Computed values

## intermetallic SrPtCu<sub>4</sub> (P-6m2)
DFT (LDA) results
remark: doubtful: it includes the strain energy of another functional's geometry
formation energy: -0.22 eV/atom

## FeB-type HfSi
DFT-PBEsol results
formation energy: -0.90 eV/atom
measured: formation enthalpy -34 kcal/mol (298 K, listed as formation energy)

## Li3MoS3F3 (R3)
hybrid DFT (HSE06) results
formation energy: -1.75 eV/atom

## ZrTiPd (I4mm)
PET-OMat-S (machine-learned potential) results
formation energy: -0.46 eV/atom

## CdBeGe<sub>2</sub>As<sub>4</sub> (I-4)
DFT (LDA) results
remark: doubtful: it includes the strain energy of another functional's geometry
formation energy: -0.07 eV/atom

## AuGeBi (P3m1)
hybrid DFT (HSE06) results
formation energy: 0.15 eV/atom

## scheelite-type LaAsO<sub>4</sub>
WC results
formation energy: -2.31 eV/atom
measured: LaAsO4 (P21/c): formation enthalpy -1556.9 kJ/mol, or -2.6894 eV/atom (298 K)

## SrGa3Si (I4mm)
PET-MAD-S 1.6 (machine-learned potential) results
formation energy: -0.38 eV/atom

## MnNi2O6 (P-31m)
DFT-PBEsol results
remark: doubtful: it includes the strain energy of another functional's geometry
formation energy: -1.09 eV/atom

## Ta<sub>2</sub>GeC (R3m)
DFT (r2SCAN) results
formation energy: -0.53 eV/atom

## intermetallic CuIrNi<sub>2</sub>Al<sub>4</sub> (Pmm2)
MACE-MPA-0 (machine-learned potential) results
formation energy: -0.62 eV/atom

## calcium lead gallium oxide (CaPbGa<sub>2</sub>O<sub>5</sub>) (Cm)
DFT (r2SCAN) results
formation energy: -2.09 eV/atom

## intermetallic Ta<sub>2</sub>NbPt (P4/mmm)
r2SCAN-L results
formation energy: -0.31 eV/atom

## ordered ZnAl<sub>0.5</sub>In<sub>1.5</sub>O<sub>4</sub> (R-3m)
AM05 results
remark: doubtful: it includes the strain energy of another functional's geometry
formation energy: -1.72 eV/atom

## ordered Cd<sub>0.5</sub>Hg<sub>0.5</sub>Se (Cm)
PET-MAD-S 1.6 (machine-learned potential) results
formation energy: -0.51 eV/atom

## ordered Co<sub>2</sub>NiAl<sub>0.5</sub>In<sub>2.5</sub> (I4/mmm)
PET-OMat-S (machine-learned potential) results
formation energy: -0.02 eV/atom

## LiRbTeBr<sub>6</sub> (P312)
PET-MAD-S 1.6 (machine-learned potential) results
formation energy: -1.21 eV/atom

## cesium palladium oxide (Cs<sub>2</sub>PdO<sub>2</sub>) (Cmc2<sub>1</sub>)
DFT (LDA) results
remark: doubtful: it includes the strain energy of another functional's geometry
formation energy: -1.21 eV/atom

## hafnium niobium tungsten phosphide (HfNb<sub>2</sub>WP<sub>4</sub>) (Pmm2)
OFR2 results
formation energy: -0.93 eV/atom

## intermetallic SrMgIn<sub>2</sub> (Fm-3m)
hybrid DFT (HSE06) results
formation energy: -0.32 eV/atom

## W<sub>2</sub>V<sub>2</sub>CN<sub>3</sub> (Pmm2)
hybrid DFT (HSE06) results
formation energy: -0.55 eV/atom

## Zn<sub>3</sub>Mg<sub>3</sub>S<sub>4</sub>Te<sub>2</sub> (P3m1)
DFT-PBEsol results
formation energy: -0.82 eV/atom

## ZrPt2S3Se3 (P3m1)
rVV10 results
formation energy: -0.71 eV/atom

## cesium rubidium copper antimonide (Cs<sub>3</sub>Rb<sub>2</sub>CuSb<sub>2</sub>) (R-3m)
r2SCAN+D3(BJ)-ATM results
formation energy: -0.51 eV/atom

## Li<sub>2</sub>NaSe<sub>3</sub>S<sub>6</sub> (Imm2)
r2SCAN+D3(BJ)-ATM results
formation energy: -0.55 eV/atom

## manganese nickel selenide (MnNiSe<sub>2</sub>) (P-4m2)
r2SCAN+rVV10 results
remark: doubtful: it relaxed to a cell whose proportions differ from the given one's by over 8%
formation energy: -0.51 eV/atom

## In3PSb2 (P3m1)
DFT (r2SCAN) results
formation energy: -0.23 eV/atom

## intermetallic Sc<sub>3</sub>HfAl<sub>8</sub> (P3m1)
BEEF-vdW results
formation energy: -0.47 eV/atom

## zirconium zinc carbide (Zr<sub>3</sub>ZnC) (Pm-3m)
hybrid DFT (HSE06) results
formation energy: -0.52 eV/atom

## Zr2AgAl2 (P4/mbm)
DFT (LDA) results
remark: doubtful: it includes the strain energy of another functional's geometry
formation energy: -0.40 eV/atom

## intermetallic ScHfIrRh (F-43m)
DFT (r2SCAN) results
formation energy: -1.06 eV/atom

## Ta5Pt2 (I4/mmm)
SOGGA results
formation energy: -0.35 eV/atom